MgZn5STe2Se3 (space group Pm, no. 6) was studied in B1WC (remark: doubtful: it includes the strain energy of another functional's geometry), where its mixing energy relative to MgZn5SSe5 and MgZn5STe5 in the Pm structure equals 3.114 meV/atom.